Compound	Case	Theory	Remark	Dissociation energy at 0 K [eV]
the gas-phase dissociation LaCl2I⁻ → LaCl2⁻ + I	-	ωB97M-V//ωB97X-D3(BJ)	not checked against measurements; includes a large, rough spin-orbit shift	4.14
gas-phase dissociation BMe(NH2)⁺ → B(NH2)⁺ + CH3	-	ωB97M-V//ωB97X-D3(BJ)	not checked against measurements	5.96
the gas-phase dissociation MoCp(OH)2⁺ → MoCp(OH)⁺ + OH	-	ωB97M-V//ωB97X-D3(BJ)	not checked against measurements; a ground state's spin is unsure	3.72
the gas-phase dissociation AlCl3(NH3)⁻ → AlCl3⁻ + NH3	-	ωB97M-V//ωB97X-D3(BJ)	not checked against measurements	0.55
the gas-phase dissociation GaMe(nPr)⁺ → GaMe + nPr⁺ (rearranged)	-	ωB97M-V//ωB97X-D3(BJ)	not checked against measurements	2.55
gas-phase dissociation Rh(EtCp)(CO)2⁻ → Rh(CO)2 + EtCp⁻	-	ωB97M-V//ωB97X-D3(BJ)	not checked against measurements	2.49
the gas-phase dissociation MoBr2(CO)4⁻ → MoBr(CO)4⁻ + Br	-	ωB97M-V//ωB97X-D3(BJ)	not checked against measurements; far from the other functionals	2.37
the gas-phase dissociation CuMe⁺ → Cu⁺ + CH3	-	ωB97M-V//ωB97X-D3(BJ)	not checked against measurements	1.56
the gas-phase dissociation AlH(OH2)⁻ (in loosely held pieces) → Al(OH2) + H⁻	-	ωB97M-V//ωB97X-D3(BJ)	not checked against measurements; a structure keeps a stray imaginary mode	2.49
gas-phase dissociation TaCl(OMe)⁺ → Ta(OMe) + Cl⁺	-	ωB97M-V//ωB97X-D3(BJ)	not checked against measurements	11.09
the gas-phase dissociation SnEt2⁺ → SnEt⁺ + C2H5	-	ωB97M-V//ωB97X-D3(BJ)	not checked against measurements	1.43
the gas-phase dissociation GeF4(OH2)⁺ (in loosely held pieces) → GeF4⁺ + H2O	-	ωB97M-V//ωB97X-D3(BJ)	not checked against measurements; DFT may falsely share the charge between the ion's pieces	3.10
gas-phase dissociation SiF3(OSiMe3)⁻ → SiF3 + OSiMe3⁻	-	ωB97M-V//ωB97X-D3(BJ)	not checked against measurements; the ion is at best metastable; a dipole-bound anion wouldn't show in this basis	2.72
gas-phase fragmentation of the GeBrI$_{3}$⁻ anion to GeBrI$_{2}$⁻ and atomic iodine	-	ωB97M-V//ωB97X-D3(BJ)	not checked against measurements	1.00
gas-phase dissociation ZrF4(OH2)⁺ (in loosely held pieces) → ZrF4 + H2O⁺	-	ωB97M-V//ωB97X-D3(BJ)	not checked against measurements; DFT may falsely share the charge between the ion's pieces	1.38
the gas-phase dissociation CoS2⁻ → CoS⁻ + S	-	ωB97M-V//ωB97X-D3(BJ)	not checked against measurements; a ground state's spin is unsure	4.27
the gas-phase dissociation OsOF2⁺ → OsOF⁺ + F	-	ωB97M-V//ωB97X-D3(BJ)	not checked against measurements; a ground state's spin is unsure; spin-contaminated	4.39
the gas-phase dissociation Nb(NtBu)(OH)⁺ → Nb(OH)⁺ + NtBu	-	ωB97M-V//ωB97X-D3(BJ)	not checked against measurements	5.42
the gas-phase dissociation GaCl2(AsH3)⁺ → GaCl2 + AsH3⁺	-	ωB97M-V//ωB97X-D3(BJ)	not checked against measurements	3.26
cleavage of free InCl(OH)$_{2}$⁺ into InCl(OH) and OH with the charge remaining on InCl(OH)	-	ωB97M-V//ωB97X-D3(BJ)	not checked against measurements	0.97
gas-phase dissociation GeCl4(PMe3)⁺ (in loosely held pieces) → GeCl3(PMe3)⁺ + Cl	-	ωB97M-V//ωB97X-D3(BJ)	not checked against measurements	1.54
gas-phase dissociation Fe(C4H6)(CO)⁻ → Fe(CO)⁻ + 1,3-C4H6	ligand: butadiene	ωB97M-V//ωB97X-D3(BJ)	not checked against measurements; the double hybrid and the other functionals disagree; spin-contaminated	2.13
the gas-phase dissociation MgEt(NH2)⁻ → Mg(NH2) + C2H5⁻	-	ωB97M-V//ωB97X-D3(BJ)	not checked against measurements	2.80
gas-phase dissociation TiCl3(NEtMe)⁻ → TiCl3⁻ + NEtMe	-	ωB97M-V//ωB97X-D3(BJ)	not checked against measurements	3.04
gas-phase unimolecular decomposition of the IrCl3(NH2) cation to IrCl2(NH2) + Cl⁺	-	ωB97M-V//ωB97X-D3(BJ)	not checked against measurements	6.27
gas-phase dissociation WCpH⁻ → WCp⁻ + H	-	ωB97M-V//ωB97X-D3(BJ)	not checked against measurements; a ground state's spin is unsure	3.60
anion dissociation (ZrHF$_{3}$⁻ → ZrF$_{3}$ + H⁻, gas phase)	-	ωB97M-V//ωB97X-D3(BJ)	not checked against measurements	2.93
gas-phase dissociation AlMe(OMe)2⁻ → Al(OMe)2⁻ + CH3	-	ωB97M-V//ωB97X-D3(BJ)	not checked against measurements; the ion is at best metastable	1.97
gas-phase dissociation BH(OEt)⁻ → BH⁻ + OEt	-	ωB97M-V//ωB97X-D3(BJ)	not checked against measurements; a structure keeps a stray imaginary mode	5.00
gas-phase dissociation AlH3(PMe3)⁺ (in loosely held pieces) → AlH2(PMe3) + H⁺	-	ωB97M-V//ωB97X-D3(BJ)	not checked against measurements	9.28
bond cleavage in isolated SiF(OH)$_{2}$⁻ giving SiF(OH) + OH⁻	-	ωB97M-V//ωB97X-D3(BJ)	not checked against measurements	3.26
cleavage of free CoF$_{2}$(OH)⁺ into CoF(OH) and F with the charge retained on the F fragment	-	ωB97M-V//ωB97X-D3(BJ)	not checked against measurements; a ground state's spin is unsure	8.89